Computed values

Q: What does r2SCAN+rVV10 give for Y3SbS (Pnma, #62)?
A: The nearest neighbours (Y–S) is 2.64 Å and the nearest neighbours (Y–Sb) is 3.16 Å.

Task: estimate the DFT (r2SCAN) result for Mg5Pd6Ga (Immm).
Answer: interband ε2 (0.5 eV) 81, interband ε2 (0.75 eV) 22, interband ε2 (1 eV) 9.7, interband ε2 (1.25 eV) 5.8, interband ε2 (1.5 eV) 4.7 and interband ε2 (2 eV) 6.0